Within HSE06 hybrid DFT, monoclinic K₅BiO₅ (potassium bismuth oxide) [Cm] is found to have a calculated least direct gap of 2.72 eV.
NiSiP [P213] was studied in r2SCAN meta-GGA, where its formation energy equals -0.1 eV/atom.
Within DFT (PBEsol), LiSmS2 [R-3m] (remark: 4f moments left out) is found to have a net magnetic moment of 0.0 μB/atom.
Within r2SCAN+U, orthorhombic B₂MnO₄ [Pbcn] is found to have a volume of 10 Å³/atom.
Within r2SCAN+U, tetragonal KFePdF₆ (potassium iron palladium fluoride) [P4mm] is found to have a net magnetic moment of 0.0 μB/atom.
Within r2SCAN+rVV10, Pb(OH)3 [R3] is found to have a density of 5.78 g/cm³ and a cohesive energy of 3.72 eV/atom.
monoclinic O₇P₂Th [C2/c] was studied in r2SCAN meta-GGA, where its electronic permittivity by r2SCAN equals 2.47.
Within DFT (PBEsol), rhombohedral In₃Na₃Se₄Te₂ [R3m] is found to have a formation energy of -0.7 eV/atom.
monoclinic RaCaI₄ (radium calcium iodide) [P2/c] was studied in HSEsol, where its formation energy equals -1.9 eV/atom.
Within r2SCAN+U, monoclinic Li₂Mo₃F₁₂ (lithium molybdenum fluoride) [P2₁/c] is found to have a volume of 13 Å³/atom.
monoclinic Lu₂ZnTiO₆ (lutetium zinc titanium oxide) [P2₁/c] was studied in r2SCANh, where its volume equals 11 Å³/atom.
Within r2SCAN meta-GGA, cubic NaBaCrH₆ (sodium barium chromium hydride) [F-43m] is found to have a density of 3.05 g/cm³ and a cohesive energy of 2.68 eV/atom.
Within vdW-DF3-opt2, Bi2MgTiO6 [Cm] is found to have a density of 7.08 g/cm³ and an energy above competing phases of 27 meV/atom.
Within r2SCAN+U, MnUSnO6 [P312] is found to have a density of 7.48 g/cm³.
Within DFT (PBE), trigonal CsSrLuCl₆ (cesium strontium lutetium chloride) [P312] is found to have a volume of 39 Å³/atom.
tetragonal HgHfF₆ (mercury hafnium fluoride) [P4₂/mcm] was studied in HSE06 hybrid DFT, where its calculated band gap equals 5.4 eV.
Mn3Fe2Se6 [C222] was studied in HSE06 hybrid DFT, where its calculated band gap equals 1.2 eV.
rhombohedral LuMg₂TaO₆ (lutetium magnesium tantalum oxide) [R3] was studied in DD-r2SCANH with spin-orbit coupling, where its calculated band gap equals 7.3 eV.
hexagonal Cs₄CdSe₃ (cesium cadmium selenide) [P-6] was studied in r2SCAN meta-GGA, where its net magnetic moment equals 0.0 μB/atom.
Within HSE06 hybrid DFT, orthorhombic BrLuO [Pmmn] is found to have a calculated band gap of 5.7 eV.
orthorhombic La-Co-Pt compound LaCo₂Pt₃ [Pmma] was studied in r2SCAN meta-GGA, where its density equals 13.34 g/cm³, its energy above competing phases equals 97 meV/atom, its cohesive energy equals 5.66 eV/atom and its states at Fermi level equals 0.53 per eV per atom.
cubic KAg₃HfS₄ (potassium silver hafnium sulfide) [P-43m] was studied in r2SCAN meta-GGA, where its net magnetic moment equals 0.0 μB/atom.
Within DFT (PBE), Tl3NbS4 [I-43m] is found to have a formation energy of -0.7 eV/atom.
Within r2SCAN meta-GGA, tetragonal Mo₃B₂ (molybdenum boride) [P4/mbm] is found to have a shear modulus of 183.3 GPa and a Young's modulus of 461 GPa.